Within r²SCAN ΔSCF on r²SCAN+rVV10 geometries, a surface Co atom (bonded to 9 Co, and to C and O of the adsorbate; 0.1 Å above the adsorbate-free surface's top heavy atom) beside intact adsorbed acetone on adsorbate-free Co(0001) (at a coverage of 1.19/nm²) (remark: its calibration, in a metal, may not carry over; about the mean of a spin-split line) is found to have a Co 2p3/2 core-level binding energy relative to EF (calibrated against one experimental peak) of 778.40 eV.